{"formula": "double perovskite La2NiRuO6", "xc": "r2SCAN", "largest spin moment on one atom [μB]": 1.659}
{"formula": "Mn3Ge", "sg": "I4/mmm", "case": "neutral Mn-on-Ge antisite defect (Mn_Ge), Mn-rich environment, 32 atoms per supercell", "xc": "WC", "remark": "doubtful: it includes the strain energy of another functional's geometry", "formation energy [eV]": 0.14}
{"formula": "Ru3Rh", "sg": "P63/mmc", "case": "Ru-site Pt (Pt_Ru), 1 out of 18", "xc": "vdW-DF2", "remark": "doubtful: it includes the strain energy of another functional's geometry", "substitution energy [eV]": 0.16}
{"formula": "Au2Ag3", "sg": "Immm", "case": "(010) slab, slab thickness = 6.1 Å", "xc": "r2SCAN", "surface energy [J/m2]": 1.06}
{"formula": "Ba2P7I", "sg": "P21/m", "xc": "HSE06", "lattice constant a [Å]": 6.415, "lattice constant b [Å]": 7.001, "lattice constant c [Å]": 12.15}
{"formula": "W2GeSi3", "sg": "P21/m", "xc": "r2SCAN+D3(BJ)-ATM", "density of states within about 0.4 eV of the Fermi level [states/eV per atom]": 0.118}
{"formula": "RbK4F5", "sg": "C2/m", "xc": "SevenNet-l3i5 (machine-learned potential)", "bulk modulus [GPa]": 28}
{"formula": "Sc2Pt10SbAs", "sg": "I4/mmm", "xc": "MS2", "remark": "doubtful: it includes the strain energy of another functional's geometry", "energy of mixing from ScPt5Sb and ScPt5As in the P4/mmm structure [meV/atom]": 14.44}
{"formula": "Cd3ZnSe3Te", "sg": "Cm", "xc": "r2SCAN", "theoretical smallest direct gap [eV]": 0.912}
{"formula": "Zr3CoGe2", "sg": "Pnma", "case": "(001) slab, slab thickness = 10.4 Å", "xc": "HSE12", "work function [eV]": 4.13}
{"formula": "Hf4ZnGa", "sg": "P4/mcc", "case": "(101) slab, slab thickness = 4.0 Å", "xc": "rev-vdW-DF2", "remark": "doubtful: it includes the strain energy of another functional's geometry", "surface energy [J/m2]": 1.97}
{"formula": "Fe5Si", "sg": "P-3m1", "case": "(10-10) slab, slab thickness = 13.6 Å", "xc": "HSE06", "remark": "doubtful", "work function [eV]": 4.06}
{"formula": "Hf2Ta2C3", "sg": "P-1", "case": "neutral native Hf interstitial (Hf_i), simulation box of 35 atoms", "xc": "PBEsol", "remark": "doubtful: it relaxed to a cell whose proportions differ from the given one's by over 8%", "density of states within about 0.4 eV of the Fermi level [states/eV per atom]": 0.319}
{"formula": "NiAs-type titanium monosulphide", "case": "Ti-site Mg (Mg_Ti), 1 out of 18", "xc": "HSE06", "density of states within about 0.4 eV of the Fermi level [states/eV per atom]": 0.457}
{"formula": "Li2MgRuO4", "sg": "P2/m", "case": "neutral Ru vacancy (V_Ru), simulation box of 32 atoms", "xc": "PBEsol+DMFT", "largest lasting moment of a d shell in the paramagnet [μB]": 2.406, "largest instantaneous moment of a d shell [μB]": 2.715}
{"formula": "HfCuAl2", "sg": "P4/mmm", "case": "Hf-site Zr (Zr_Hf), 1 out of 8", "xc": "r2SCAN+D3(BJ)", "substitution energy [eV]": -0.24}
{"formula": "Sr5Ca2", "sg": "C2/m", "case": "neutral Sr vacancy (V_Sr) (site 3 of 3), simulation box of 28 atoms", "xc": "r2SCAN", "density of states within about 0.4 eV of the Fermi level [states/eV per atom]": 1.217}
{"formula": "ScAgSn2Se4", "sg": "P2/m", "xc": "M06-SX", "theoretical widest gap near the Fermi level [eV]": 0.864, "theoretical gap between filled and empty levels [eV]": 0.864}
{"formula": "chalcopyrite magnesium silicon diphosphide", "case": "P-site Ge (Ge_P), 1 out of 20", "xc": "LDA", "remark": "doubtful: it includes the strain energy of another functional's geometry", "substitution energy [eV]": 1.94}
{"formula": "CrTiZrN3", "sg": "I4mm", "case": "(110) surface, 4.3 Å film", "xc": "r2SCAN", "density of states within about 0.2 eV of the Fermi level [states/eV per atom]": 0.417, "spin polarisation near the Fermi level [%]": 1.28, "largest spin moment on one atom [μB]": 2.812}
{"formula": "Ta7Ir6", "sg": "R-3m", "xc": "PBEsol", "formation energy [eV/atom]": -0.51}
{"formula": "Lu2Ni2In", "case": "(100) film, about 7 Å thick, with Y for the outermost Lu", "xc": "PBEsol", "work function [eV]": 3.14}
{"formula": "Zr2Ni2GeSb", "sg": "I-42d", "case": "(110) slab, slab thickness = 4.2 Å", "xc": "HISS", "remark": "doubtful: it includes the strain energy of another functional's geometry", "surface energy [J/m2]": 1.83}
{"formula": "TiHf8", "sg": "P6/mmm", "xc": "PET-OMAD-S (machine-learned potential)", "shear modulus (Hill average) [GPa]": 42.16, "Young's modulus (Hill average) [GPa]": 111.3, "elastic constant C11 [GPa]": 180.6, "elastic constant C12 [GPa]": 94.11, "elastic constant C13 [GPa]": 43.09, "elastic constant C33 [GPa]": 206.8}
{"formula": "Hf7C2N5", "sg": "I4/mmm", "xc": "PBEsol", "elastic constant C33 [GPa]": 597.2, "elastic constant C44 [GPa]": 155.1, "Poisson's ratio (Hill average)": 0.224}
{"formula": "HMnCl3", "sg": "P-1", "case": "two-dimensional crystal, 1L nanosheet", "xc": "PBEsol+DMFT", "remark": "not the ground state", "theoretical band gap [eV]": 5.71}
{"formula": "TaPt2Pd", "sg": "Pmmn", "case": "(100) slab, slab thickness = 13.6 Å", "xc": "HSE06", "density of states within about 0.2 eV of the Fermi level [states/eV per atom]": 0.275}
{"formula": "Cr3Si-type triniobium aluminide", "xc": "BLYP", "density of states within about 0.4 eV of the Fermi level [states/eV per atom]": 1.282}
{"formula": "La3ScAs4Te4", "sg": "Pm", "xc": "HSE06", "density [g/cm³]": 6.576, "mean distance to the nearest neighbour [Å]": 2.923, "lattice constant a [Å]": 7.716, "lattice constant b [Å]": 4.103, "lattice constant c [Å]": 10.14, "β of the conventional cell [°]": 90.64}
{"formula": "CaP2O4H4", "sg": "C2/c", "case": "O-site F (F_O) (2-fold site), 1 out of 16", "xc": "LDA", "net spin moment of the cell [μB]": 1, "largest spin moment on one atom [μB]": 0.443}
{"formula": "HfTi2MoN4", "sg": "P-3m1", "case": "neutral N vacancy (V_N) (next to 3 Mo and 3 Ti), simulation box of 32 atoms", "xc": "r2SCAN+SOC", "density of states within about 0.4 eV of the Fermi level [states/eV per atom]": 0.516}
{"formula": "MgCu2SiSe4", "sg": "Pmn21", "case": "Ge substituting for Si, 1 in 4", "xc": "HSE06", "theoretical widest gap near the Fermi level [eV]": 1.851, "theoretical gap between filled and empty levels [eV]": 1.851}